Simulation summary

Task: estimate the harmonic transition-state theory on RPBE//rev-vdW-DF2 result for splitting of RhO(CH2CHCH2)* into co-products RhO* and CH2CHCH2* on the (100) face of rhodium.
Answer: log10 of the forward rate constant in s⁻¹ (200 °C) 10.2, log10 of the forward rate constant in s⁻¹ (300 °C) 10.8, log10 of the forward rate constant in s⁻¹ (400 °C) 11.2 and log10 of the backward rate constant in s⁻¹ (300 °C, per site at unit coverages) 9.6

Task: estimate the harmonic transition-state theory on optB88-vdW//rev-vdW-DF2 result for the reaction Ir(CH2CHCHCH2)(Cp)* → Ir(CH2CHCCH2)(Cp)* + H* on Ir(211) precovered with 7.7 CO per nm² (1.82 nm² cell) (remark: the same calculation in rev-vdW-DF2 missed its lab check on clean surfaces' barriers; may be too fast, as any rise to the separated fragments isn't counted).
Answer: log10 of the forward rate constant in s⁻¹ (200 °C) 4.4, log10 of the forward rate constant in s⁻¹ (300 °C) 6.0, log10 of the forward rate constant in s⁻¹ (400 °C) 7.1 and log10 of the reaction probability per collision from the gas (300 °C, if the layer doesn't block it) 0.0

Task: estimate the harmonic transition-state theory on rev-vdW-DF2 result for the reaction Mo(C6H6)* → Mo* + C6H6* on Mo(321) precovered with 16.2 O per nm² (1.11 nm² cell) (remark: this method missed its lab check on clean surfaces' barriers; an adsorbed state may be short-lived; the surface itself rearranges; the layer rearranges into a higher form than its reference, and a lower one may exist; a lower path may have been missed; only an estimate, as no saddle converged).
Answer: log10 of the forward rate constant in s⁻¹ (200 °C) -6.7, log10 of the forward rate constant in s⁻¹ (300 °C) -3.2 and log10 of the forward rate constant in s⁻¹ (400 °C) -0.8